{"formula": "tetragonal SnGe7", "sg": "I-42m", "xc": "r2SCAN+SOC", "DOS near EF (about ±0.2 eV) [states/eV per atom]": 0.011}
{"formula": "tetragonal VRu2Zn", "sg": "P4/mmm", "xc": "vdW-DF3-opt2", "volume [A^3/atom]": 13}